Calculated properties

## polar orthorhombic HfO2 (Pca21), Ti-O pair (Ti_Hf–O_i)
HSE06 results
remark: Ti_Hf–O_i(-6) may not be converged
binding energy (positive if they attract) (Ti_Hf(-2) + O_i(-2) + 2 e⁻ → Ti_Hf–O_i(-6)): 0.02 eV

## HfZrO4 (Pc), Sc-Y pair (Sc_Hf–Y_Zr), alloy in an ordered configuration
HSE06 results
remark: the host may rearrange around Sc_Hf–Y_Zr(+2); the host may rearrange around Sc_Hf(+1); the host may rearrange around Y_Zr(+1)
binding energy (positive if they attract) (Fermi level at the host's own trapped hole's level): 0.91 eV

## baddeleyite (ZrO2), Ga-Mg pair (Ga_Zr–Mg_Zr)
r²SCAN results
remark: the host may rearrange around Ga_Zr–Mg_Zr(0)
binding energy (positive if they attract) (Ga_Zr(0) + Mg_Zr(0) → Ga_Zr–Mg_Zr(0)): 0.94 eV

## 4H-SiC (P63mc), Cl-H pair (Cl_C–H_i)
HSE06 results
remark: Cl_C–H_i(+4) may not be converged
binding energy (positive if they attract) (Cl_C(+3) + H_i(+1) → Cl_C–H_i(+4)): -0.91 eV

## monoclinic Ga2O3, C-Mg pair (C_O–Mg_Ga)
HSE06 results
remark: the host may rearrange around C_O–Mg_Ga(+3)
binding energy (positive if they attract) (C_O(+4) + Mg_Ga(-1) → C_O–Mg_Ga(+3)): 1.04 eV

## alpha-Al2O3 (R-3c), Si-Si pair (Si_Al–Si_Al)
HSE06 results
remark: some electrons of Si_Al(-3) may be the host's own
binding energy (positive if they attract) (Fermi level at the conduction band's bottom): 0.88 eV

## c-In2O3, C-Zr pair (C_O–Zr_In)
r²SCAN results
remark: the host may rearrange around C_O–Zr_In(+5); C_O–Zr_In(+5) may not be converged; the host may rearrange around C_O(+4)
binding energy (positive if they attract) (C_O(+4) + Zr_In(+1) → C_O–Zr_In(+5)): -1.65 eV

## alpha-quartz SiO2 (P3221), Ge-N pair (Ge_Si–N_O)
HSE06 results
binding energy (positive if they attract) (between neutral defects): 0.31 eV

## Si-I, Se-Sn pair (Se_Si–Sn_Si)
r²SCAN results
binding energy (positive if they attract) (Se_Si(+2) + Sn_Si(0) → Se_Si–Sn_Si(+2)): 0.35 eV
binding energy (positive if they attract) (Se_Si(+1) + Sn_Si(0) → Se_Si–Sn_Si(+1)): 0.28 eV
binding energy (positive if they attract) (Se_Si(0) + Sn_Si(0) → Se_Si–Sn_Si(0)): 0.23 eV

## zinc-blende GaAs (F-43m), In-Li pair (In_Ga–Li_i)
r²SCAN results
binding energy (positive if they attract) (In_Ga(0) + Li_i(+1) → In_Ga–Li_i(+1)): 0.02 eV

## wurtzite GaN (P63mc), P-F pair (P_N–F_i)
r²SCAN results
remark: F_i can rearrange into a lower defect
binding energy (positive if they attract) (P_N(0) + F_i(+1) → P_N–F_i(+1)): 1.55 eV
binding energy (positive if they attract) (P_N(0) + F_i(-1) → P_N–F_i(-1)): 0.00 eV

## CuAu-I ordered InGaAs2 (P-4m2), Si on Ga's site next to a vacancy of In, an ordered alloy
r²SCAN results
remark: Si_Ga–v_In(-1) can rearrange into a lower defect; Si_Ga–v_In can rearrange into a lower defect; v_In can rearrange into a lower defect
binding energy (positive if they attract) (Si_Ga(+1) + v_In(-2) → Si_Ga–v_In(-1)): 0.64 eV